First-principles data

Within Boltzmann equation in r2SCAN, TiGe2O6 (space group P42/mnm, #136) (temperature: 300, grain: 20) is found to have a mean lattice thermal conductivity at 300 K by the Boltzmann equation in r2SCAN of 17.37 W/(m K), a lattice thermal conductivity in its worst direction at 300 K by the Boltzmann equation in r2SCAN of 15.92 W/(m K), a ratio of the best direction's lattice thermal conductivity to the worst's at 300 K by the Boltzmann equation in r2SCAN of 1.27, a mean width of the phonons, as a share of their frequency, at 300 K by the Boltzmann equation in r2SCAN of 1.66 %, a share of the lattice thermal conductivity that is tunnelling between modes at 300 K by the Boltzmann equation in r2SCAN of 4.32 % and a mean lattice thermal conductivity in r2SCAN at 300 K in grains of 20 nm of 6.9 W/(m K).
Within Boltzmann equation in r2SCAN, La2SnO5 (space group Pnma) (temperature: 300) is found to have a mean lattice thermal conductivity at 300 K by the Boltzmann equation in r2SCAN of 4.67 W/(m K), a lattice thermal conductivity in r2SCAN at 300 K in the worst direction of 3.21 W/(m K), a ratio of the lattice thermal conductivity in r2SCAN at 300 K in the best direction to that in the worst of 2.2, a mean width of the phonons, as a share of their frequency, in r2SCAN at 300 K of 2.6 % and a share of the lattice thermal conductivity that is tunnelling between modes at 300 K by the Boltzmann equation in r2SCAN of 9.26 %.
Al2Si2O7 (space group P-1, #2) (temperature: 300) was studied in Boltzmann equation in r2SCAN, where its mean lattice thermal conductivity at 300 K by the Boltzmann equation in r2SCAN equals 25.12 W/(m K), its lattice thermal conductivity in r2SCAN at 300 K in the worst direction equals 20.5 W/(m K), its ratio of the best direction's lattice thermal conductivity to the worst's at 300 K by the Boltzmann equation in r2SCAN equals 1.35, its mean width of the phonons, as a share of their frequency, at 300 K by the Boltzmann equation in r2SCAN equals 0.98 % and its share of the lattice thermal conductivity that is tunnelling between modes at 300 K by the Boltzmann equation in r2SCAN equals 1.56 %.
Within Boltzmann equation in r2SCAN+rVV10, RuSiSe (space group Pmn21) (temperature: 300, grain: 20) is found to have a mean lattice thermal conductivity at 300 K by the Boltzmann equation in r2SCAN of 26.10 W/(m K), a lattice thermal conductivity in its worst direction at 300 K by the Boltzmann equation in r2SCAN of 23.98 W/(m K), a ratio of the best direction's lattice thermal conductivity to the worst's at 300 K by the Boltzmann equation in r2SCAN of 1.16, a mean width of the phonons, as a share of their frequency, at 300 K by the Boltzmann equation in r2SCAN of 0.46 %, a share of the lattice thermal conductivity that is tunnelling between modes at 300 K by the Boltzmann equation in r2SCAN of 0.36 % and a mean lattice thermal conductivity in r2SCAN with dispersion forces at 300 K in grains of 20 nm of 7.51 W/(m K).
Within Boltzmann equation in r2SCAN, Ge3Te4S2 (space group Fdd2) (temperature: 300) is found to have a mean lattice thermal conductivity at 300 K by the Boltzmann equation in r2SCAN of 0.29 W/(m K), a lattice thermal conductivity in its worst direction at 300 K by the Boltzmann equation in r2SCAN of 0.21 W/(m K), a ratio of the best direction's lattice thermal conductivity to the worst's at 300 K by the Boltzmann equation in r2SCAN of 1.90, a mean width of the phonons, as a share of their frequency, in r2SCAN at 300 K of 5.2 % and a share of the lattice thermal conductivity that is tunnelling between modes in r2SCAN at 300 K of 36 %.
Ti2TaO2N3 (space group Cmcm, #63) (temperature: 300) was studied in Boltzmann equation in r2SCAN, where its mean lattice thermal conductivity at 300 K by the Boltzmann equation in r2SCAN equals 10.18 W/(m K), its lattice thermal conductivity in its worst direction at 300 K by the Boltzmann equation in r2SCAN equals 8.49 W/(m K), its ratio of the best direction's lattice thermal conductivity to the worst's at 300 K by the Boltzmann equation in r2SCAN equals 1.33, its mean width of the phonons, as a share of their frequency, at 300 K by the Boltzmann equation in r2SCAN equals 2.54 % and its share of the lattice thermal conductivity that is tunnelling between modes at 300 K by the Boltzmann equation in r2SCAN equals 5.34 %.
sulvanite-type Cu3VTe4 (space group P-43m) (temperature: 300) was studied in Boltzmann equation in r2SCAN+rVV10, where its mean lattice thermal conductivity at 300 K by the Boltzmann equation in r2SCAN equals 6.90 W/(m K), its lattice thermal conductivity in its worst direction at 300 K by the Boltzmann equation in r2SCAN equals 6.90 W/(m K), its ratio of the best direction's lattice thermal conductivity to the worst's at 300 K by the Boltzmann equation in r2SCAN equals 1.00, its mean width of the phonons, as a share of their frequency, at 300 K by the Boltzmann equation in r2SCAN equals 0.80 % and its share of the lattice thermal conductivity that is tunnelling between modes at 300 K by the Boltzmann equation in r2SCAN equals 1.00 %.
zirconium(IV) silicate (space group I41/amd, #141) (temperature: 300) was studied in Boltzmann equation in r2SCAN, where its mean lattice thermal conductivity at 300 K by the Boltzmann equation in r2SCAN equals 21.54 W/(m K), its lattice thermal conductivity in its worst direction at 300 K by the Boltzmann equation in r2SCAN equals 20.22 W/(m K), its ratio of the best direction's lattice thermal conductivity to the worst's at 300 K by the Boltzmann equation in r2SCAN equals 1.20, its mean width of the phonons, as a share of their frequency, at 300 K by the Boltzmann equation in r2SCAN equals 0.89 % and its share of the lattice thermal conductivity that is tunnelling between modes at 300 K by the Boltzmann equation in r2SCAN equals 1.67 %. In experiments on it, the thermal conductivity is 5.7 W/(m K) (zircon, 293 K).
Within Boltzmann equation in r2SCAN, Mg7Cd3Se2S8 (space group P3m1, #156) (temperature: 300) is found to have a mean lattice thermal conductivity at 300 K by the Boltzmann equation in r2SCAN of 8.51 W/(m K), a lattice thermal conductivity in r2SCAN at 300 K in the worst direction of 2.50 W/(m K), a ratio of the lattice thermal conductivity in r2SCAN at 300 K in the best direction to that in the worst of 4.6, a mean width of the phonons, as a share of their frequency, in r2SCAN at 300 K of 1.2 % and a share of the lattice thermal conductivity that is tunnelling between modes at 300 K by the Boltzmann equation in r2SCAN of 2.37 %.
Cs2TlAsTe3 (space group P213, #198) (temperature: 300) was studied in Boltzmann equation in r2SCAN+rVV10, where its mean lattice thermal conductivity at 300 K by the Boltzmann equation in r2SCAN equals 0.21 W/(m K), its lattice thermal conductivity in its worst direction at 300 K by the Boltzmann equation in r2SCAN equals 0.21 W/(m K), its ratio of the best direction's lattice thermal conductivity to the worst's at 300 K by the Boltzmann equation in r2SCAN equals 1.00, its mean width of the phonons, as a share of their frequency, in r2SCAN with dispersion forces at 300 K equals 6.4 % and its share of the lattice thermal conductivity that is tunnelling between modes in r2SCAN with dispersion forces at 300 K equals 57 %.
Within Boltzmann equation in r2SCAN, rock salt lanthanum monophosphide (space group Fm-3m, #225) (temperature: 300) is found to have a mean lattice thermal conductivity at 300 K by the Boltzmann equation in r2SCAN of 13.27 W/(m K), a lattice thermal conductivity in its worst direction at 300 K by the Boltzmann equation in r2SCAN of 13.27 W/(m K), a ratio of the best direction's lattice thermal conductivity to the worst's at 300 K by the Boltzmann equation in r2SCAN of 1.00, a mean width of the phonons, as a share of their frequency, at 300 K by the Boltzmann equation in r2SCAN of 1.40 % and a share of the lattice thermal conductivity that is tunnelling between modes at 300 K by the Boltzmann equation in r2SCAN of 0.00 %.
Within Boltzmann equation in r2SCAN, KSi2As3 (space group C2/c, #15) (temperature: 300) is found to have a mean lattice thermal conductivity at 300 K by the Boltzmann equation in r2SCAN of 1.28 W/(m K), a lattice thermal conductivity in its worst direction at 300 K by the Boltzmann equation in r2SCAN of 0.40 W/(m K), a ratio of the best direction's lattice thermal conductivity to the worst's at 300 K by the Boltzmann equation in r2SCAN of 4.30, a mean width of the phonons, as a share of their frequency, in r2SCAN at 300 K of 2.6 % and a share of the lattice thermal conductivity that is tunnelling between modes in r2SCAN at 300 K of 24 %.